Al3Zr (I4/mmm), free-standing 1.08 nm thick (001) film, D023 structure, 7 atomic layers, both faces Al-terminated and cut 2.14 Å above the next Al/Zr layer
functional: RPBE on rescaled r2SCAN geometries
remark: not checked against measurements
excess energy with respect to bulk at 0 K with metallic aluminum as the reference for surplus atoms: 0.243 eV atom⁻¹
nominal-area surface energy γ (0 K, excess atoms at the chemical potential of bulk Al metal): 1.19 J m⁻²

PdSi (Pnma), free-standing 0.86 nm thick (010) film, 5 atomic layers
functional: PBEsol on rescaled r2SCAN geometries
remark: not checked against measurements
E − E_bulk per atom at 0 K: 0.340 eV atom⁻¹
excess energy per unit nominal surface area at 0 K: 1.61 J m⁻²